Calculated properties

crystal  space group  case  theory  remark  result
reaction Ir(C2H4)2(acac)* → Ir(C2H4)(acac)* + C2H4* on Ir(211) precovered with 7.7 NH per nm²  -  1.82 nm² cell, acac: acetylacetonate  harmonic transition-state theory on r2SCAN+rVV10//rev-vdW-DF2  the same calculation in rev-vdW-DF2 missed its lab check on clean surfaces' barriers; the barrier may be far too high, as the path may not begin at the reactant's lowest pose; any barrier to entering the layer is left out; may be too fast, as any rise to the separated fragments isn't counted  log10 of the reaction probability per collision from the gas (300 °C, if the layer doesn't block it) 0.0
m-HfO2  -  C–Y complex (C_O–Y_Hf), charge 0, spin 1/2, on the O site with 3 Hf at a mean 2.08 Å, about C1 symmetry, nucleus: Hf with 7 O at 2.04 to 2.24 Å, 3.15 Å from the atom with the most spin  DD-PBE0 on HSE06 geometries  the isotropic part lacks core polarization  isotropic ¹⁷⁷Hf hyperfine coupling a 24.2 MHz; axial ¹⁷⁷Hf hyperfine coupling b (A∥ = a + 2b) 1.68 MHz
Ge  #227  ordered alloy with arsenic at a site fraction x = 1/16 on the germanium sublattice, neutral Ge15As cell of symmetry F-43m, in tension along [111], other stresses relaxed  r²SCAN  -  distance between the Ge-As neighbours that the load stretches most (at 12.5% tensile strain) 2.857 Å; distance between the Ge-As neighbours that the load stretches most (at 15% tensile strain) 2.970 Å; distance between the Ge-As neighbours that the load stretches most (at 17.5% tensile strain) 3.109 Å; distance between the Ge-As neighbours that the load stretches most (at 20% tensile strain) 3.282 Å; distance between the Ge-As neighbours that the load stretches most (at 22.5% tensile strain) 3.793 Å
Si2CN4  #41  Pb substituting for C (Pb_C)  G0W0 from r2SCAN + r2SCAN relaxation energies  spin-orbit coupling matters here, and is left out; the host's gap may be too narrow; not converged with the cell's size; not checked against measurements  transition level above valence band (+1/0) 1.36 eV; transition level above valence band (0/-1) 3.13 eV; transition level above valence band (-1/-2) 3.88 eV